When a free-standing 2D crystal of In5GaTe4Se2 is calculated with AM05, the formation enthalpy is -0.39 eV/atom.
When B20 ruthenium monosilicide is calculated with PBE, the formation enthalpy is -0.63 eV/atom. In experiments on RuSi (phase not stated), the formation enthalpy is -84.5 kJ/mol, or -0.438 eV/atom (298 K).
We ran PBE on Ru2NiCu (R-3m) (remark: doubtful: it includes the strain energy of another functional's geometry) and found that its formation enthalpy is 0.23 eV/atom.
We ran SCAN on Bi4O4TeSe (Cmmm) (remark: doubtful: it includes the strain energy of another functional's geometry) and found that its formation enthalpy is -0.87 eV/atom.
We ran PBE+D3(BJ) on a free-standing 2D crystal of WMoS2Se2 (Cm) (1 ML) and found that its formation enthalpy is -0.71 eV/atom.
We ran PBE on Ti2NbAl8 (Cm) and found that its formation enthalpy is -0.35 eV/atom.
When Pd6NiPtGe4Si4 (Cm) is calculated with MACE-MPA-0 (machine-learned potential), the formation enthalpy is -0.49 eV/atom.
We ran WC on Li3SbS3 (lithium thioantimonate(III)) (R-3) (remark: doubtful: it includes the strain energy of another functional's geometry) and found that its formation enthalpy is -0.95 eV/atom.